Calculated properties

Formula	Symmetry	Theory	Result
C₅Ta₂Zr₃	C2/m	DFT (r2SCAN)	density of states N(E) averaged over approximately E_F ± 0.4 eV 0.257 states/eV per atom
Al₂As₃GaIn₃P₃	P31m	DFT (PBE)	average volume per atom 24.9 Å³ per atom